Compound; Symmetry; Case; Method; Remark; Result
Ca2MgCu3As4; P-4m2; Zn substituting for Cu (4-fold site), 1 in 12; DFT-r2SCAN; doubtful; substitutional energy 0.1 eV
RhPd₂Cu₅; I4/mmm; (100)-oriented surface, 7.6 Å film; DFT-PBEsol; -; WF 5.0 eV
NiRh₂Al₃; P-3m1; neutral Rh vacancy (V(Rh)), 36-atom cell; DFT-r2SCAN; -; "average nearest-neighbor outward relaxation at the defect site -0.083 Å; largest displacement magnitude among host-lattice atoms 0.092 Å"
Mg3LaY2Ir3; Amm2; (010) surface, 12.5 Å film; DFT-HSE06; doubtful: it includes the strain energy of another functional's geometry; surface energy γ 1.3 J/m2
LaCu₂GeSi; I4mm; Al atom occupying a Si lattice site (Al(Si)), 1 in 5; optPBE-vdW; doubtful: it includes the strain energy of another functional's geometry; substitutional energy 0.3 eV
CdO; Pm-3n; (111)-oriented surface, 5.4 Å film; DFT-HSE06; -; electron affinity 4.1 eV
trirutile Ta₂VO₆; -; Nb atom occupying a Ta lattice site (Nb(Ta)), 1 in 8; DFT-HSE06; not the ground state; substitutional energy 0.7 eV
KCaClBr2; Cmcm; (110) surface, 12.1 Å film; HISS+SOC; -; calculated direct band gap 5.688 eV
La₅Pd₂Au; I4/mcm; neutral La vacancy (V(La)) (12-fold site), 32-atom cell; DFT-r2SCAN; -; "average nearest-neighbor outward relaxation at the defect site -0.106 Å; largest displacement magnitude among host-lattice atoms 0.749 Å"
MgZn₂Se₃; I-4m2; (100)-oriented surface, 10.1 Å film; HSE03; -; calculated direct band gap 2.827 eV
Cu3AsS4; I-42m; Hg substituting for Cu (site 1 of 2), 1 in 15; DFT-HSE06; -; electronic density of states near the Fermi level (within about 0.4 eV) 0.156 states/eV per atom
Y₂ScN₃; Cmc2₁; -; DFT-PBEsol; -; "calculated max. energy gap near EF 0.965 eV; calculated HOMO-LUMO energy gap ΔEHL 0.965 eV"